[r2SCAN] Ir1 Pt4 [I4/m, No. 87] (remark: without LO-TO splitting): highest optical phonon frequency at Γ = 175 cm-1
[r2SCAN] lithium aluminum iodide [I-4, No. 82] (remark: without LO-TO splitting): highest optical phonon frequency at Γ = 335 cm-1
[optB88-vdW] Au2 Ta1 [I4/mmm, No. 139] (remark: without LO-TO splitting): highest optical phonon frequency at Γ = 145 cm-1
[r2SCAN] InAl2PAs2 [I-4m2], -2% uniaxial strain along [110] (remark: without LO-TO splitting): highest optical phonon frequency at Γ = 410 cm-1
[LDA] Ga1 Mg1 Ru1 [Pmmm, No. 47] (remark: without LO-TO splitting): highest optical phonon frequency at Γ = 328 cm-1
[HSE06] Ba1 Li2 Mg1 O8 V2 [P-3, No. 147] (remark: without LO-TO splitting): highest optical phonon frequency at Γ = 905 cm-1
[r2SCAN] Hg3 Pt2 Sr1 [P6/mmm, No. 191] (remark: without LO-TO splitting): highest optical phonon frequency at Γ = 167 cm-1
[r2SCAN] Cd1 Mg4 O5 [C2/m, No. 12] (remark: without LO-TO splitting): highest optical phonon frequency at Γ = 600 cm-1
[PBEsol] Cd2 Hg1 Se2 Te1 [P3m1, No. 156] (remark: without LO-TO splitting): highest optical phonon frequency at Γ = 178 cm-1
[PBEsol] Y2Ru2Zn [Immm], +1.2% shear strain between [010] and [100] (remark: without LO-TO splitting): highest optical phonon frequency at Γ = 223 cm-1
[rVV10] S1 Ta6 Te3 [Amm2, No. 38] (remark: without LO-TO splitting): highest optical phonon frequency at Γ = 286 cm-1
[PBEsol] As1 Ga5 P2 Sb2 [I-4m2, No. 119], at the lattice parameters of In₅P₂AsSb₂ (remark: without LO-TO splitting): highest optical phonon frequency at Γ = 267 cm-1